Computed values

Task: estimate the r²SCAN shifted to the HSE06 gap result for MgSr2S3 (Pnma, No. 62).
Answer: a-axis refractive index at 589 nm 2.18, refractive index along the b axis at 589 nm 2.16 and RI at 589 nm (along c) 2.17

Task: estimate the r²SCAN result for Na2SrC2O6 (R-3, No. 148).
Answer: formation energy relative to the convex hull 37 meV/atom, cohesive energy per atom 5.40 eV per atom and density ρ 2.98 g/cm³

Q: What does r²SCAN give for Sn3Cu2La3 (Cmcm, No. 63)?
A: The formation energy is -0.68 eV per atom.

Q: What does HSE06 give for TlAg5F6 (C2/m)?
A: The calculated minimum direct energy gap is 2.93 eV, the calculated band gap with SOC is 2.46 eV and the calculated spin-orbit-corrected direct band-gap energy is 2.85 eV.

Task: estimate the r²SCAN+rVV10 result for La2NiSe (Cmcm).
Answer: plasma energy ħω_p 2.51 eV, RMS Fermi velocity 3.22 ×10⁵ m/s, ρ0λ product 26.8 ×10⁻¹⁶ Ω m², lowest plasma frequency ωp 1.35 eV, largest principal plasma frequency 3.22 eV and ρλ product along the best axis 16.5 ×10⁻¹⁶ Ω m²

Task: estimate the r²SCAN result for L11 AgPd.
Answer: average net Bader charge per Pd atom -0.13 e and average net Bader charge per Ag atom 0.13 e

Q: What does r²SCAN give for ZrPdCu (I4mm)?
A: The average net Bader charge per Zr atom is 1.65 e, the average net Bader charge per Pd atom is -1.10 e and the average net Bader charge per Cu atom is -0.55 e.

Task: estimate the r²SCAN+U result for Ti11MgO20 (Cm, No. 8).
Answer: cell volume per atom 11.8 Å³/atom

Q: What does r²SCAN give for Sn3PtV12 (Pmmm, No. 47)?
A: The NN V–V separation is 2.32 Å, the nearest-neighbour V–Pt distance is 2.68 Å and the nearest-neighbour V–Sn distance is 2.74 Å.

Q: What does r²SCAN give for NiZrH (Cmcm, No. 63)?
A: The Re(ε) at 633 nm is -1.7 and the dielectric loss factor ε″ at 633 nm wavelength is 22.

Q: What does r²SCAN give for G-phase Co16Ta6Ge7?
A: The modulus of elasticity in shear is 117 GPa, the elastic modulus (E) is 299 GPa, the ν is 0.27, the density ρ is 11.6 g/cm³, the bulk modulus −V(∂P/∂V) is 221 GPa and the universal anisotropy index A^U is 0.00.

Task: estimate the r²SCAN result for GaNiCa (P4/nmm, No. 129).
Answer: Ca 3d projected DOS at the Fermi level (states/eV per Ca atom) 0.51, Ni 3d projected DOS at the Fermi level (states/eV per Ni atom) 0.75, Ga 4s projected DOS at the Fermi level (states/eV per Ga atom) 0.032 and Ga 4p projected DOS at the Fermi level (states/eV per Ga atom) 0.67